Computed values

LAK predicts that a neutral O self-interstitial in indium tantalate (InTaO<sub>4</sub>) (Pnc2) (24-site supercell, all Δμ = 0 relative to the elemental phases) (remark: doubtful: it includes the strain energy of another functional's geometry) has a formation enthalpy of 2.14 eV. HISS predicts that a (11-20) slab of Ga<sub>3</sub>Al<sub>2</sub>P<sub>4</sub>Sb (R3m) (7.9 Å slab) has a theoretical VBM–CBM gap of 1.74 eV. DFT-PBEsol gives Ge<sub>5</sub>Te<sub>6</sub> (C2/m) a N(E) within ~0.4 eV of E<sub>F</sub> of 0.481 states/eV per atom. PBEsol+DMFT predicts that a Be dopant on a Si site in Co<sub>2</sub>AlSi<sub>2</sub> (P-3m1) (dopant: Be, 16.7%) has a maximum dynamically screened moment of a d shell in the paramagnetic state of 0.094 μ_B and a largest equal-time local magnetic moment of any d shell of 1.299 μ_B.